Sr$_5$Ca$_5$Sb$_6$ [Amm2] by r²SCAN+rVV10 → bulk modulus B 38 GPa
L21 Co$_2$HfAl by DFT (r2SCAN) → magnitude of the spin contribution to the cobalt magnetic moment in the presence of SOC 1.17 Bohr magnetons
Sc$_2$PdGa$_2$ [C2/m] by DFT (r2SCAN) → V$_{zz}$(Pd) 6.92 ×10²¹ V/m², asymmetry parameter η of the Pd EFG tensor 0.49, absolute value of eQV_zz/h at the palladium nucleus 110 MHz, max. NQR freq. (Pd) 31.8 MHz
CdSn$_2$Cl$_6$ [C2/m] by r²SCAN+rVV10 → electron effective mass along b 0.49 mₑ, effective electron mass at 18° to the c direction 0.56 mₑ, conduction-band effective mass 18° off the bc-plane normal 1.4 mₑ
Mg$_2$PdAg [Fm$\bar{3}$m] by DFT (r2SCAN) → wavelength of the reflectance dip 510 nm, reflectance at the dip 50 %
Ag$_2$CdSnBr$_6$ [R3] by r²SCAN+rVV10 → number of 4d electrons per silver atom in filled states 9.9, silver 4d band centre (filled states only, valence band top at zero) -2.41 eV, number of 4d electrons per cadmium atom in filled states 10, cadmium 4d band centre (filled states only, valence band top at zero) -8.27 eV, number of 5s electrons per tin atom in filled states 2.0, tin 5s band centre (filled states only, valence band top at zero) -5.22 eV
VZn$_5$ [Cmmm] by DFT (r2SCAN) → maximum ρλ over the transport axes 28.6 ×10⁻¹⁶ Ω m²
C$_{10}$H$_{10}$CuN$_2$O$_6$P$_2$ [P$\bar{1}$] by r²SCAN+rVV10 shifted to the HSE06 gap → refractive index at 35° from [001] at a wavelength of 589 nm 1.50, refractive index at 589 nm in a direction 34° from the a axis 1.76, principal refractive index at 589 nm (50° from b) 1.78
Ruddlesden–Popper Ca$_3$Mn$_2$O$_7$ [Cmc2$_1$] by r²SCAN+U shifted to the HSE06 gap → calculated absorption onset energy minus bandgap 0.14 eV, direct absorption onset at α = 10 μm⁻¹ 3.05 eV, direct-transition absorption coefficient α(589 nm) 0.00 per μm, ideal solar conversion efficiency of a 0.5 micron thick PV cell without phonon-assisted absorption 6.8 %
SrLa$_4$Y$_3$Te$_8$ [R$\bar{3}$m] by r²SCAN+rVV10 → reflectivity (450 nm) 14 %, reflectivity (550 nm) 13 %, reflectivity (633 nm) 29 %, reflectivity (650 nm) 31 %
Hf$_5$Si$_4$ [P4$_1$2$_1$2] by DFT (r2SCAN) → N_5d(E$_F$) of Hf in states/(eV·Hf atom) 0.76, N_3p(E$_F$) of Si in states/(eV·Si atom) 0.12
LaFeGe$_2$ [P$\bar{1}$] by DFT (r2SCAN) → elastic constant C$_{24}$ -9.4 GPa, elastic constant C$_{25}$ -3.6 GPa, elastic constant C$_{26}$ 7.4 GPa, elastic constant C$_{34}$ -8.0 GPa, elastic constant C$_{35}$ 3.0 GPa, elastic constant C$_{36}$ -5.3 GPa
KCaIrH$_6$ [F$\bar{4}$3m] by r²SCAN shifted to the HSE06 gap → direct absorption onset at α = 10 μm⁻¹ 5.52 eV, direct-transition absorption coefficient α(589 nm) 0.00 per μm, ideal solar conversion efficiency of a 0.5 micron thick PV cell without phonon-assisted absorption 0.0 %
Ba$_3$Fe$_2$TcO$_9$ [P$\bar{3}$m1] by hybrid DFT (HSE06) → largest absolute integrated magnetization in any Fe atomic sphere 3.90 Bohr magnetons, largest absolute integrated magnetization in any Tc atomic sphere 0.52 Bohr magnetons
La$_6$YAl [P4/mmm] by DFT (r2SCAN) → calculated band gap 0.00 eV
Y$_2$Co$_3$Si$_5$ [Ibam] by DFT (r2SCAN) → ω$_p$ 2.69 eV, square root of the mean-square Fermi velocity 3.01 ×10⁵ m/s, product of resistivity and mean free path 22.2 ×10⁻¹⁶ Ω m², minimum plasma frequency 2.39 eV, maximum Drude plasma frequency 2.98 eV, ρ × λ (best axis) 19.0 ×10⁻¹⁶ Ω m²